Simulation summary

When Co_Sn in orthorhombic cadmium stannate (1-in-4 replacement) is calculated with HSE06 (remark: doubtful: two programs disagree under PBEsol), the substitutional energy is 2.94 eV.

We ran HSE06 on Sn substituting for Tl in YPdTl [P31m] (1 in 9) and found that its substitutional energy is -0.92 eV.